Computed values

rhombohedral Lu2GeI2 (space group R-3m) | r2SCAN | E_form: -1.32 eV atom⁻¹